Computed values

At the PBE+D3(BJ) level, P substituting for O (4-fold site) in InAlO3 [P63/mmc] (1 in 18) (remark: doubtful: it includes the strain energy of another functional's geometry) shows a substitutional energy of 7.05 eV.